We ran rev-vdW-DF2 on the reaction cyclo[CCH(O)CH2CH2CCHCH2CH2]* + O* → cyclo[CCH(O)CH2CH2CCHCH2CH]* + OH* on Ru(0001) and found that its C–H distance in the transition state, breaking bond is 1.45 Å, its TS H···O distance (bond formation) is 1.22 Å, its modulus of the imaginary harmonic frequency of the transition structure on a rigid slab is 1303 1/cm, its q_ads(TS), net Bader charge is -1.75 e and its zero-point energy correction to the forward activation energy is -0.14 eV.